DFT results

Compound & Symmetry & Theory & Remark & Result \\
\hline
Bi$_2$BaO$_6$ & P-31m & DFT (PBEsol) & without LO-TO splitting & top zone-centre optical mode 554 cm^-1 \\
La2TiNbGe2 & P-4m2 & PET-OMat-S (machine-learned potential) & - & C$_{44}$ 27.87 GPa; ν (Hill average) 0.319; v$_L$ (polycrystal) 3.868 km/s; aggregate shear-wave velocity V$_S$ 1.995 km/s; Debye temperature (elastic) 230.0 K \\